## ZnSrSi2O6 (No. 148)
SOGGA results
effective mass of electrons: 0.48 m0

## ZrSrO3 (No. 63), +3.6% shear deformation between [100] and [001]
r2SCAN meta-GGA results
effective mass of electrons: 0.62 m0

## GaAgTe2 (No. 122), ε_biax = +1.5% in the (001) plane, all other strains zero
MS-PBEl results
effective mass of electrons: 0.05 m0

## Ag2Se (No. 224)
TM results
effective mass of electrons: 0.28 m0
measured: Ag2Se (P212121): electron mass = 0.1 m_e (in equilibrium with selenium)

## Au2Cs3I (No. 123)
DFT-LDA results
effective mass of electrons: 0.29 m0

## GaAlN2 (No. 156), uniaxial strain ε = +2.4% along [11-20]
GGA-PBEsol results
effective mass of electrons: 0.23 m0

## alpha-ruthenocene (C10H10Ru), +1.5% shear deformation between [100] and [001]
LAK results
effective mass of electrons: 1.19 m0

## AlIn4P4Sb (No. 44), at 4 gigapascals
r2SCAN meta-GGA results
effective mass of electrons: 0.13 m0